First-principles data

## [Zn(N2H4)(H2O)5]²⁺ in aqueous solution, octahedral, singlet, ligand bound by 1 amine N; ligand, in any protonation state: hydrazine
B3LYP-D4/C-PCM with no outer waters results
Zn–N_amine bond distance: 2.131 Å
shortest Zn–O(water) distance: 2.128 Å
longest Zn–water bond distance: 2.163 Å